First-principles data

In-Ga-Zn oxide (amorphous, 1:4:1 metal atomic ratio), O atom (bonded to 1 In and 2 Ga; 3.21 Å from the defect) at an O vacancy (charge 0; the missing O was bonded to 1 In and 2 Ga; nearest metals Ga at 1.3 Å, Ga at 1.7 Å, In at 2.5 Å, Ga at 3.1 Å and Ga at 3.4 Å); HSE06 on r²SCAN geometries (remark: such values missed their lab check; a learned potential made the glass); quadrupole coupling C_Q of ¹⁷O 5.65 MHz
a free-standing (001) film of 7 cation layers cut from α-PbO2-type (Pbcn) TiO2, indexed on a 4.5 × 5.5 × 4.9 Å cell, bare; r²SCAN+rVV10 (remark: not checked against measurements); surface stress along the cell's 4.54 Å edge (positive if tensile) 0.42 N/m; surface stress perpendicular to the cell's 4.54 Å edge (positive if tensile) 0.44 N/m; magnitude of the shear surface stress along the cell's 4.54 Å edge 0.00 N/m
wurtzite BeO (P63mc), Zn on Be's site, neutral, 1e20 defects/cm³, averaged over directions; r²SCAN + T-matrix and Boltzmann transport (remark: this method missed its lab check); lattice thermal conductivity at 300 K (with only the defect's mass change) 192 W/(m K); lattice thermal conductivity at 300 K (with only the defect's force-constant change) 228 W/(m K)
SO2 adsorbed on bare Mo(110), coverage 0.89 per nm², intact; r²SCAN+rVV10 (remark: at best metastable, as a reacted form is lower in r2SCAN+rVV10); deformation energy of the surface 0.22 eV; deformation energy of the adsorbate 2.67 eV; interaction energy of the deformed adsorbate and surface -6.45 eV; nonlocal dispersion term of the adsorption energy -0.34 eV; zero-point energy change on adsorption 0.01 eV; highest harmonic wavenumber of the adsorbate 611 cm-1
clean, distorted cubic TaN(100) surface, Si atom (in C6H15NSi; bonded to H and N, and to N and 3 Ta of the surface) of reacted SiH3(NiPr2) (split into C6H16NSi (on N and Ta) and H (on Ta)), coverage 0.65 per nm²; r²SCAN ΔSCF on r²SCAN+rVV10 geometries (remark: not checked against measurements; the thin slab distorts; the surface is metastable, as it has a lower form; the slab is probably too thin, so it may be 0.4 eV off; other products may be lower); core-level Si 2p3/2 binding-energy shift (relative to Si bonded to 3 H and N in gaseous SiH3(NiPr2), after adding the adsorbate-free surface's work function) -2.48 eV; initial-state part of the Si 2p3/2 shift (relative to Si bonded to 3 H and N in gaseous SiH3(NiPr2), after adding the adsorbate-free surface's work function) 0.29 eV; final-state (screening) part of the Si 2p3/2 shift (relative to Si bonded to 3 H and N in gaseous SiH3(NiPr2), after adding the adsorbate-free surface's work function) -2.77 eV
zinc blende Ge0.5Si0.5 (F-43m, No. 216), tungsten atom occupying a germanium lattice site (WGe), ordered model, neutral, 2 unpaired electrons, 1e20 defects/cm³; PBEsol (partly with r²SCAN force constants) + T-matrix and Boltzmann transport (remark: the same calculation in r2SCAN missed its lab check; leaves out scattering by the defect's spin or reorientation; from a small supercell, whose images affect the defect strongly; the real, disordered material conducts heat much less well); lattice thermal conductivity at 300 K (free paths limited by boundaries to 20 nm) 6.73 W/(m K); lattice thermal conductivity at 300 K (free paths limited by boundaries to 100 nm) 12.6 W/(m K); lattice thermal conductivity at 300 K (free paths limited by boundaries to 1000 nm) 20.6 W/(m K)
β-Si3N4(0001) termination carrying 6.0 NH2 + 6.0 NH per nm², C atom (in C4H12NSi; bonded to 3 H and N; one of 2 alike) of the adsorbed product of the step N-H* + SiMe2(NMe2)2 → N-SiMe2(NMe2)* + HNMe2, coverage 0.67 per nm²; PBEsol ΔSCF on r²SCAN+rVV10 geometries (remark: its lab check passed, but had no case like this; the product may have lower forms); core-level C 1s binding energy (from the vacuum level of the adsorbate-free surface, calibrated to one measured line) 289.94 eV
gas-phase dissociation SnH3(OSiMe3)⁻ → SnH3⁻ + OSiMe3; ωB97M-V//ωB97X-D3(BJ) (remark: not checked against measurements); dissociation energy at 0 K 2.30 eV